NbW3CrN5 [P3m1], -1.5% biaxial strain in the (0001) plane
functional: DFT-PBE
out-of-plane strain ε⊥ for the (0001) orientation: 0.844 %